Computed values

PBEsol gives the band of the Si-O stretch of OH bonded to Hf and Si (one mode per cell) at the reacting site after the step O-Hf(NEtMe)(OH)2* + H2O → O-Hf(OH)3* + HNEtMe (earlier: Hf(NEtMe)4 binds at O-H and loses NEtMe as HNEtMe, then H2O replaces the grafted group's NEtMe with OH, releasing HNEtMe (twice)) on α-cristobalite SiO2(101) surface with 4.9 single silanol groups per nm² (lateral cell size 1.6 nm²) (remark: such values missed their lab check in r2SCAN+rVV10; the product may have lower forms) a wave number (harmonic) of 829 1/cm.